Compound & System & Theory & Shortest I–Ru bond length between adsorbate and surface [Å] & max. C-H bond length (adsorbate) [Å] & d(C–C) in the adsorbate [Å] & Carbon–iodine bond length in the adsorbate [Å] \\
\hline
CH₃CH₂I(ads) on CH₂CHCHCH₂-precovered Ru(0001) with a CH₂CHCHCH₂ areal density of 2.0 × 10^14 cm⁻² & supercell area of 1.02 nm² & rev-vdW-DF2 & 2.69 & 1.11 & 1.50 & 2.33 \\